Computed values

MnPaGe2O8 (I-4m2) was studied in r²SCAN+U, where its nearest neighbours (Ge–O) equals 1.73 Å, its nearest neighbours (Mn–O) equals 2.08 Å and its nearest neighbours (Pa–O) equals 2.13 Å.

Within r2SCAN meta-GGA, La2Mg5Zn12 (R-3m) is found to have a plasma frequency of 3.68 eV, a rms Fermi velocity of 5.70 ×10⁵ m/s, a resistivity times mean free path of 21.9 ×10⁻¹⁶ Ω m², a lowest plasma frequency of 3.56 eV, a highest plasma frequency of 3.92 eV and a resistivity times mean free path along best axis of 20.4 ×10⁻¹⁶ Ω m².

RbCuWS4 (P21/m) was studied in r²SCAN+rVV10, where its cohesive energy with spin-orbit coupling equals 4.43 eV/atom.

Within r2SCAN meta-GGA, Ba8PdAu4 (R-3m) is found to have a daylight through a 10 nm film of 54 %, a width of hyperbolic range of 0.00 eV and a mean interband ε2 from 800 to 2500 nm of 26.

TlSr2Al2F11 (I4/mmm) was studied in r2SCAN meta-GGA, where its energy of formation equals -3.78 eV per atom.

Within r2SCAN meta-GGA, ordered Ba0.375Sr0.625 (Cmmm) is found to have a states at the Fermi level of 1.09 per eV per atom.

Within r²SCAN+rVV10, Y6MoSb2 (P-62m) is found to have a mean Bader basin volume (Y) of 19.5 Å³, a mean Bader basin volume (Mo) of 47.0 Å³ and a mean Bader basin volume (Sb) of 42.9 Å³.

Pd5In (Cmmm) was studied in r2SCAN meta-GGA, where its unscreened plasma energy of free electrons equals 5.17 eV, its least unscreened plasma energy over polarisations equals 4.62 eV, its plasmonic quality −ε1/ε2 at 633 nm equals 0.59, its sunlight absorbed by an opaque piece equals 32 %, its daylight through a 10 nm film equals 27 % and its width of hyperbolic range equals 0.00 eV.

Zr3Ni2 (P4/mbm) was studied in r2SCAN meta-GGA, where its states at the Fermi level per eV per atom of its element (Zr 4d) equals 1.04 and its states at the Fermi level per eV per atom of its element (Ni 3d) equals 0.38.

Within r2SCAN meta-GGA, ScAg2Sn (P4/mmm) (remark: metallic, and in good metals electrons carry most of the heat) is found to have an electronic thermal conductivity by Wiedemann Franz at 300 K of 46 W/(m K), a bulk over shear modulus of 2.46, a longitudinal sound speed of 4.11 km/s, a transverse sound speed of 2.11 km/s, a mean sound speed of 2.36 km/s, a Debye temperature of 259 K and a minimum lattice thermal conductivity of 0.63 W/(m K).

CaCoP (C2/m) was studied in r2SCAN meta-GGA, where its field gradient Vzz (Ca) equals -2.07 ×10²¹ V/m², its field gradient's asymmetry (Ca) equals 0.56, its quadrupole coupling size (Ca) equals 2.05 MHz, its highest NQR line (Ca) equals 0.424 MHz, its field gradient Vzz (Co) equals -3.39 ×10²¹ V/m² and its field gradient's asymmetry (Co) equals 0.53.

CaFeRuB2 (I-4m2) was studied in r2SCAN meta-GGA, where its bulk modulus equals 88 GPa.